DFT results

r2SCAN+rVV10 predicts that chromium aluminum carbide MAX phase has a DOS near E_F (about ±0.4 eV) of 0.772 states/eV per atom.
MACE-MPA-0 (machine-learned potential) gives Ni₂Pd₄Ge₃ (nickel palladium germanide) (space group Amm2) a cell volume per atom of 14.5 Å³/atom.
vdW-DF3-opt2 gives SnTiNb2S8 (space group C2) a DOS near E_F (about ±0.4 eV) of 0.438 states/eV per atom.
HSE06 hybrid DFT predicts that RuFe₂Al₃ intermetallic (space group P4/mmm) (remark: doubtful: it includes the strain energy of another functional's geometry) has a heat of formation of -0.30 eV/atom.
r2SCAN meta-GGA gives Ca substituting for Zn (site 2 of 2) in 4H-ZnS (space group P63mc) (1 in 16) a theoretical largest eigenvalue gap in the neighborhood of the Fermi level of 2.652 eV and a theoretical electronic gap between occupied and empty levels of 2.652 eV. Experiment gives undoped ZnS (4H, P63mc) a band gap of 3.85 eV.
vdW-DF3-opt1 gives the (101) surface of Ta₄VGe₃ (tantalum vanadium germanide) (space group I4/mcm) (11.1 Å film) a DOS near E_F (about ±0.2 eV) of 0.568 states/eV per atom.
HSE06 hybrid DFT predicts that the AsCuPdSbSr (100) surface (space group P4/nmm) (9.0 Å film) has an E_vac − E_F of 4.19 eV.
GGA-PBEsol predicts that Li₂MgS₃SeSi (space group Cm) has a mean interatomic distance between sulfur and its 4 nearest neighbouring atoms of 2.351 Å and a mean interatomic distance between selenium and its 4 nearest neighbouring atoms of 2.460 Å.
r2SCAN meta-GGA predicts that Sn substituting for Al in Fe7Al4Ge6 (space group Im-3m) (1 in 8) (remark: doubtful) has a DOS near E_F (about ±0.4 eV) of 0.399 states/eV per atom, a spin polarization around the Fermi energy of -54.50 %, a net spin magnetization integrated over the cell of 17.93 μ_B and a highest spin magnetic moment among all atomic sites of 1.947 μ_B.
GGA-PBEsol predicts that the Si_{Ga} defect (site 3 of 6) in AsGa₃N₂ (space group P3m1) (1 in 18) has a DOS near E_F (about ±0.4 eV) of 0.212 states/eV per atom.
GGA-PBEsol predicts that the Co_{W} defect in WAs₂ (tungsten diarsenide) (space group C2/m) (1 in 12) has a DOS near E_F (about ±0.4 eV) of 0.410 states/eV per atom.
HSE06 hybrid DFT gives the GeSi₅ (010) surface (space group P2/c) (10.9 Å film, hydrogen-capped) (remark: doubtful: the cell's symmetry or starting geometry may have kept it from a lower structure) an electron affinity χ of 3.54 eV.
r2SCAN-L predicts that the neutral V_{Zn} defect in Sc₃Cu₂Zn intermetallic (space group P3̄m1) (36-atom cell, from the pure elements) (remark: doubtful: it includes the strain energy of another functional's geometry) has an E_form of 1.44 eV.
rMS-RPBEl gives the neutral Hᵢ defect in NaIrPb₂O₆ (sodium iridium lead oxide) (space group R3) (40-atom cell, from the pure elements) (remark: doubtful: it includes the strain energy of another functional's geometry) an E_form of -0.40 eV.
GGA-PBEsol predicts that Mg₂O₆SbSc (space group R3) has a theoretical largest eigenvalue gap in the neighborhood of the Fermi level of 3.765 eV and a theoretical electronic gap between occupied and empty levels of 3.765 eV.
GGA-PBEsol gives the (101) surface of VRuAg₂ intermetallic (space group P4/nmm) (8.6 Å film) a DOS near E_F (about ±0.2 eV) of 0.493 states/eV per atom.
HSE06 hybrid DFT gives the (100) surface of LaPd₅Ag₂ intermetallic (space group I4/mmm) (8.3 Å film) (remark: doubtful: it includes the strain energy of another functional's geometry) a surface formation energy of 1.17 J/m².
HSE06 hybrid DFT predicts that the (110) surface of BaPdS2 (space group Cmcm) (17.0 Å film) has a theoretical band gap of 1.58 eV.
r2SCAN+D3(BJ)-ATM gives the neutral V_{Sb} defect (site 3 of 3) in As₄Ga₈PSb₃ (space group Cm) (32-atom cell, from the pure elements) an E_form of 2.88 eV.
TPSS predicts that the (110) surface of MgSnN2 (space group I-42d) (6.8 Å film) (remark: doubtful: it includes the strain energy of another functional's geometry) has a surface formation energy of 1.67 J/m².
PET-OMat-S (machine-learned potential) gives the Cs₂STe₂Zn₂ (110) surface (space group C2/m) (12.4 Å film) a surface formation energy of 0.12 J/m².
HSE06 hybrid DFT gives the (100) surface of MgAuZn₂ intermetallic (space group I4̄m2) (8.1 Å film) (remark: doubtful) an E_vac − E_F of 4.01 eV.
HSE06 hybrid DFT predicts that the neutral V_{Ge} defect (site 1 of 5) in Ge₅Se₂Sn₂Te₅ (space group Cm) (42-atom cell, from the pure elements) (remark: doubtful: it includes the strain energy of another functional's geometry) has an E_form of 0.54 eV.
r2SCAN+SOC predicts that the (001) surface of Mg₂Pd₂Ga₃ intermetallic (space group C2/m) (18.6 Å film) has an E_vac − E_F of 4.25 eV.
r2SCAN+rVV10 gives a neutral F vacancy (site 5 of 6) in BaBi2F12 (space group P-1) (30-atom cell) a net spin magnetization integrated over the cell of 1 μ_B and a highest spin magnetic moment among all atomic sites of 0.209 μ_B.
PET-MAD-S 1.6 (machine-learned potential) predicts that GePtSiTi₂ (space group Pmc2₁) has a polycrystalline shear wave velocity of 3.056 km/s and an elastic-constant Debye temperature T_D of 407.7 K.
DFT-LDA gives the neutral Oᵢ defect in Cs₂InCrBr₆ (cesium indium chromium bromide) (space group Fm3̄m) (30-atom cell, from the pure elements) (remark: not the ground state; doubtful: it includes the strain energy of another functional's geometry) an E_form of -0.33 eV.
PBEsol+DMFT predicts that the L21 Fe₂SiTi (110) surface (9.9 Å film) has a largest screened d-shell local moment in the paramagnetic phase of 0.427 μ_B, a largest instantaneous d-electron local moment of 1.770 μ_B and a QP mass enhancement of 1.426.
HISS gives NaScIn₂Cl₆ (sodium scandium indium chloride) (space group R3) a theoretical largest eigenvalue gap in the neighborhood of the Fermi level of 4.615 eV and a theoretical electronic gap between occupied and empty levels of 4.615 eV.
r2SCAN meta-GGA predicts that the Cd₃Mg₂Se₃Te₂ (112̄0) surface (space group R3m) (6.6 Å film) has an E_vac − E_VBM of 5.79 eV.
GGA-PBEsol gives the neutral Hf_{Sn} defect (site 1 of 2) in GeHfO₈Sn₂ (space group Cm) (36-atom cell, from the pure elements) an E_form of -5.25 eV.
HSE06 hybrid DFT gives the neutral Bᵢ defect in CrB₂ (chromium diboride) (space group P6₃/mmc) (48-atom cell, Cr-rich) (remark: doubtful: it includes the strain energy of another functional's geometry) an E_form of 1.85 eV.